{"formula": "ThPbI2Br4", "sg": "Cc", "xc": "r2SCAN meta-GGA", "remark": "doubtful", "mean electron mass [electron masses]": 1.25}
{"formula": "Na5Li3", "sg": "Im-3m", "xc": "WC", "volume [Å³ per atom]": 30.6}
{"formula": "GaSiTe4", "sg": "I-4", "case": "sulfur-for-tellurium substitution (STe), 1/20 substitution", "xc": "HSE06 hybrid DFT", "remark": "doubtful: it includes the strain energy of another functional's geometry", "substitution energy [eV]": -1.01}
{"formula": "TiTaSn (001) surface", "sg": "I4/mmm", "case": "7.3 Å thin film", "xc": "r2SCAN meta-GGA", "theoretical band gap [eV]": 0.00}
{"formula": "MgCd2Se3", "sg": "C2/m", "case": "(100) surface, 11.8 Å film", "xc": "r2SCAN meta-GGA", "surface energy [J/m²]": 0.64}
{"formula": "CoNi2Cu", "sg": "P4/mmm", "xc": "PET-OMat-S (machine-learned potential)", "remark": "without LO-TO splitting", "top optical phonon [cm⁻¹]": 284}
{"formula": "Ge2BiSb3Te8", "sg": "Pm", "case": "freestanding sheet, 1 ML", "xc": "r2SCAN+rVV10", "remark": "doubtful", "ionization potential [eV]": 5.28}
{"formula": "RuNi2Cu (11-20) surface", "sg": "P-6m2", "case": "6.4 Å thin film", "xc": "DFT (PBEsol)", "theoretical band gap [eV]": 0.00}
{"formula": "Pt5Al (101) surface", "sg": "P4/mmm", "case": "10.8 Å thin film", "xc": "DFT (PBEsol)", "surface energy [J/m²]": 1.86}
{"formula": "trigonal lithium metaniobate", "case": "indium-for-lithium substitution (InLi), 1/8 substitution", "xc": "DFT (PBEsol)", "substitution energy [eV]": 4.10}
{"formula": "Sn3S2Se4", "sg": "P-3m1", "case": "phosphorus-for-sulfur substitution (PS), x_P = 12.5%", "xc": "r2SCAN+D3(BJ)", "net spin moment of the cell [μB]": 1, "largest spin moment on one atom [μB]": 0.275}
{"formula": "Cd2Zn2Se3Te", "sg": "C2", "case": "gallium-for-zinc substitution (GaZn), x_Ga = 12.5%", "xc": "r2SCAN+D4", "theoretical widest gap near the Fermi level [eV]": 1.069, "theoretical gap between filled and empty levels [eV]": 0.000}
{"formula": "hexagonal trinickel nitride", "case": "magnesium-for-nickel substitution (MgNi), 1/18 substitution", "xc": "r2SCAN meta-GGA", "lattice constant a [Å]": 4.604, "lattice constant c [Å]": 4.271, "mean distance from the doped site to its 2 nearest neighbours [Å]": 2.099, "change in volume per atom [%]": 2.316}
{"formula": "SrPb2Te3", "sg": "P-3m1", "case": "(11-20) surface, 11.5 Å film", "xc": "HLE16", "theoretical smallest direct gap [eV]": 1.403}
{"formula": "In5Ga3Te2Se6", "sg": "Cm", "xc": "r2SCAN+D3(BJ)", "hole mass (harmonic mean over directions) [m_e]": 0.251}
{"formula": "K5Rb3Th2Se8", "sg": "P1", "xc": "SevenNet-0 (machine-learned potential)", "volume [Å³ per atom]": 39.0}
{"formula": "CaHBr2", "sg": "P-1", "case": "iodine-for-bromine substitution (IBr) (site 2 of 2), 1/16 substitution", "xc": "HSE06 hybrid DFT", "lattice constant a [Å]": 4.299, "lattice constant b [Å]": 7.449, "mean distance from the doped site to its 3 nearest neighbours [Å]": 3.141}
{"formula": "NiZnAl4", "sg": "Fddd", "xc": "r2SCAN meta-GGA", "lattice constant a [Å]": 8.173, "lattice constant b [Å]": 8.203, "lattice constant c [Å]": 11.46}
{"formula": "Ta4W3Ru", "sg": "Pmmm", "xc": "MVS", "density of states within about 0.4 eV of the Fermi level [states/eV per atom]": 0.482}
{"formula": "MnAl", "sg": "Pm-3m", "case": "Re substituting for Al, 1 in 16", "xc": "HSE06 hybrid DFT", "remark": "doubtful", "net spin moment of the cell [μB]": 59.17}
{"formula": "Mn2Pd3Au6 (001) surface", "sg": "C2/m", "case": "9.8 Å thin film", "xc": "optB86b-vdW", "net moment [μB per atom]": 0.84}
{"formula": "Ti5Ru4Pd", "sg": "P4/mmm", "xc": "DFT (PBEsol)", "elastic constant C33 [GPa]": 297.2, "elastic constant C44 [GPa]": 83.78, "Poisson's ratio (Hill average)": 0.322, "longitudinal speed of sound in a polycrystal [km/s]": 6.214, "transverse speed of sound in a polycrystal [km/s]": 3.184, "elastic Debye temperature [K]": 436.9}
{"formula": "Cd2Zn3O5", "sg": "Imm2", "case": "Ga substituting for Cd, 1 in 6", "xc": "r2SCAN+D4", "substitution energy [eV]": -1.60}
{"formula": "NiGe", "sg": "P4/nmm", "case": "Pt substituting for Ni, 1 in 16", "xc": "r2SCAN meta-GGA", "substitution energy [eV]": -0.25}